| Formula | Symmetry | System | Method | Remark | Result |
|---|---|---|---|---|---|
| Si | Fd-3m | Na interstitial at the 90° Shockley partial dislocation, Burgers vector 1/6⟨112⟩, line along ⟨110⟩, glide plane (111), core structure: glide set, with the double-period reconstruction, one defect per 15.4 Å of line | dielectric-dependent r²SCAN hybrid on r²SCAN geometries | the same calculation in r2SCAN missed its lab check | binding energy to the dislocation (positive if they attract, charge +1) 1.33 eV |
| SiC | P6_3mc | C_i at the C-core vacancy-type Frank partial dislocation, 4H polytype, b = 1/4[0001], ξ along ⟨11-20⟩, faulted (0001) plane, lowest-energy core among those searched, 12.3 Å line length per defect | HSE06 on r²SCAN geometries | the same calculation in r2SCAN missed its lab check in Si; the core shifts or is rebuilt, so it depends on the defects' spacing; may include the metastable core's own relaxation | binding energy to the dislocation (positive if they attract, charge 0) 5.03 eV; binding energy to the dislocation (positive if they attract, charge +2) 4.66 eV; binding energy to the dislocation (positive if they attract, charge +1) 4.75 eV |